Computed values

compound & space group & method & ΔE relative to I4mm [meV per atom] \\
\hline
lead zirconate titanate 50/50 & #99 & SevenNet-0 (machine-learned potential) & -11.74 \\